Simulation summary

At the optB88-vdW//rev-vdW-DF2 level, the loss of one H atom from adsorbed CH2CHO to the Mo(110) surface, leaving CH2CO* and H* (remark: not checked against measurements) shows a reaction energy at infinite separation of the adsorbed species of -0.28 eV.
According to optB88-vdW//rev-vdW-DF2, the loss of one H atom from adsorbed CHC to the Ir(211) surface, leaving C2* and H* (remark: not checked against measurements) has a reaction energy at infinite separation of the adsorbed species of 0.26 eV.
According to RPBE//rev-vdW-DF2, the reaction CF* → C* + F* on Ru(0001) (remark: not checked against measurements) has a reaction energy at infinite separation of the adsorbed species of -0.17 eV.
At the RPBE//rev-vdW-DF2 level, *Sc(C2H5)I2 + *H → *ScI2 + *C2H6 on the mixed Al/Sc-terminated Al3Sc(111) surface (remark: this method puts whole depositions too far uphill) shows a reaction energy at infinite separation of the adsorbed species of -0.30 eV.
At the r²SCAN+rVV10//rev-vdW-DF2 level, Al(CH3O)(CH3)* dissociation to Al(CH3)* + CH3O* on Al3Ta(110)-Al (remark: this method puts whole depositions too far uphill) shows a reaction energy at infinite separation of the adsorbed species of 0.72 eV.
At the rev-vdW-DF2 level, the reaction Al(C2H5)F* → AlF* + C2H5* on Al/Co-terminated CoAl(110) (remark: this method puts whole depositions too far uphill) shows a reaction energy at infinite separation of the adsorbed species of -0.23 eV.
According to optB88-vdW//r²SCAN+rVV10, the reaction [C5H9O2]* + MoO2Cl2 → Cl* + [C5H9O2]MoO2Cl at a full inhibitor layer of pivalic acid (bound by tBuCOOH + NH2* → C5H9O2* + NH3; 3.4 per nm²), less one molecule per cell, on amorphous Si3N4 with 4.3 NH2 and 4.3 NH per nm² (1.16 nm² cell) (remark: not checked against measurements; its edge-sharing tetrahedra may be unusually reactive; one patch of a glass that a learned potential made; the slab has a lower form) has a reaction energy to the adsorbed products, relative to the separated reactants of -0.33 eV and a reaction energy between isolated reactants and isolated products of 0.47 eV.
According to rev-vdW-DF2, hydrogen transfer to the surface (C2H2* → CHC* + H*) on θ-CuAl2(001) with Al termination and an initial O adatom density of 13.7 nm⁻² (1.46 nm² of surface per periodic cell) (remark: not checked against measurements; the surface itself rearranges; the layer rearranges into a lower form than its reference; an adsorbed state may be short-lived; the layer has a lower arrangement that the search missed; may include a further rebuilding of the surface) has a reaction energy at infinite separation of the adsorbed species of -0.07 eV.
According to HSE06-D3(BJ)//r²SCAN+rVV10, the etch step *Hf + *OH + HCl(g) → *Hf-Cl + H2O(g) (HCl turning OH into H2O; once the site has reacted with 1 HCl) on bare monoclinic HfO2(-111) (1.31 nm² cell) (remark: not checked against measurements; other bonds change too) has a ΔE (separated reactants → separated products) of -0.27 eV, a minimum ΔE_rxn over the sites sampled (separated reactants → separated products) of -0.34 eV and an energy of the desorbed gaseous product relative to its adsorbed state of 0.65 eV.
At the rev-vdW-DF2 level, the reaction Al(C2H5)3Cl* + Ti(N(CH3)2)2Cl* → Ti(N(CH3)2)2(C2H5)Cl* + Al(C2H5)2Cl* on Al-terminated γ-TiAl(110) (remark: this method puts whole depositions too far uphill) shows a reaction energy at infinite separation of the adsorbed species of -0.41 eV.
At the HSE06-D3(BJ)//r²SCAN+rVV10 level, the etch step HF(g) → F (on 1 Ga) + H (on 1 O) (HF splitting its H-F bond, starting over Ga and O) on unpassivated β-Ga2O3 (010) surface (computational cell spanning 1.37 nm² in the surface plane) (remark: not checked against measurements; the surface is metastable, as it has a lower form) shows a product energy relative to the separated reactants of -2.03 eV and an energy of the same dissociation (from the separated reactants to its lowest product found, which may be bonded otherwise than in the equation) of -2.33 eV.
According to r²SCAN+rVV10, the etch step *AlF + *F → AlF2(g) (the Al is an adatom, and takes F from the terrace) on RuAl(110) with 1.0 F per square nanometre adsorbed on its terrace (simulation cell with a 1.00 nm² cross-section parallel to the surface) (remark: not checked against measurements; r2SCAN+rVV10's magnetism here may be an artefact; the open-shell product is less sure) has a reaction energy to the separated products of 3.07 eV and an energy of the desorbed gaseous product relative to its adsorbed state of 3.41 eV.
According to RPBE//rev-vdW-DF2, H loss from N2H4* to give NH2NH* and H* on the N-terminated (10-11) facet of epsilon-TaN (remark: not checked against measurements) has a reaction energy at infinite separation of the adsorbed species of -1.29 eV.
According to RPBE//rev-vdW-DF2, the cyclo[CH(SiI2)CHCHCHCH](a) → cyclo[CH(SiI)CHCHCHCH](a) + I(a) step on a Mo3Si(110) slab with Si termination (remark: not checked against measurements) has a reaction energy at infinite separation of the adsorbed species of 0.04 eV.
At the RPBE//rev-vdW-DF2 level, the surface reaction C2H5* + O* ⟶ C2H4* + OH* on the Cu(111) slab (remark: not checked against measurements) shows a reaction energy at infinite separation of the adsorbed species of -0.38 eV.
According to HSE06-D3(BJ)//r²SCAN+rVV10, the etch step *TiBr + HBr(g) → *TiBr-Br + H (on 1 O) (HBr splitting its H-Br bond; once the site has reacted with 1 HBr) on bare anatase TiO2(101) (1.16 nm² cell) (remark: not checked against measurements; other bonds change too; the product isn't quite the equation's) has a product energy relative to the separated reactants of -1.22 eV.